| Crystal | Space group | Functional | Remark | Mixing enthalpy with respect to C2 RbAsF₄ and C2 RbAsCl₄ [meV/atom] |
|---|---|---|---|---|
| RbAsCl₂F₂ | C2 | HSE06 hybrid DFT | doubtful: it includes the strain energy of another functional's geometry | -13.99 |